Simulation summary

When LiY4Se5 in I4/m is calculated with DFT-r2SCAN, the electrons per atom (filled shells, Y 4d) is 2.1, the electrons per atom (filled shells, Se 4p) is 4.7 and the band centre from the Fermi level (filled shells, Se 4p) is -4.87 eV.
We ran DFT-r2SCAN on K3CrC6N6 in P21/c, monoclinic and found that its mean Bader charge (K) is 0.89 e, its mean Bader charge (Cr) is 1.65 e, its mean Bader charge (C) is 0.74 e and its mean Bader charge (N) is -1.46 e.
We ran r2SCAN+U on FeOF in Pmn21, orthorhombic and found that its mean electron effective mass is 15.00 m_e.
We ran DFT-r2SCAN on Ni2EuP2 in I4/mmm, tetragonal and found that its formation energy is -1.0 eV/atom.
When PtMnCuO6 in C2/c, monoclinic is calculated with r2SCAN+U, the nearest neighbours (Mn–O) is 1.88 Å, the nearest neighbours (Pt–O) is 1.94 Å and the nearest neighbours (Cu–O) is 1.97 Å.
When C12H9Cl3N2Sn in P-1, triclinic is calculated with r2SCAN+rVV10, the distance to the next valence band is 0.46 eV.
We ran r2SCAN+SOC on SnCaSiO5 in C2/c, monoclinic and found that its valence spin splitting is 0.00 meV, its valence spin splitting coefficient α is 0.00 eV Å, its conduction spin splitting is 0.00 meV and its conduction spin splitting coefficient α is 0.00 eV Å.
When Ga4Au3PtBa2 in P-4m2, tetragonal is calculated with DFT-r2SCAN, the width of hyperbolic range is 0.00 eV and the mean interband ε2 from 800 to 2500 nm is 43.